Computed values

Task: estimate the r2SCAN result for hydrogen trapped by the silicon vacancy in Pd2Si (palladium silicide) (No. 189) (lowest-energy Si site, H coordinated to 3 Pd).
Answer: QTAIM atomic charge q(H) -0.09 e and V_Bader(H) 4.3 Å^3